Computed values

When orthorhombic cesium calcium lanthanum telluride (CsCaLaTe3) (Cmcm) (element: Cs) is calculated with PBEsol, harmonic, the PBEsol rms displacement of Cs along one axis at 298 K is 0.249 Å.

When orthorhombic cesium sodium thorium telluride (CsNaThTe3) (Cmcm) (element: Cs) is calculated with PBEsol, harmonic, the PBEsol rms displacement of Cs along one axis at 298 K is 0.185 Å.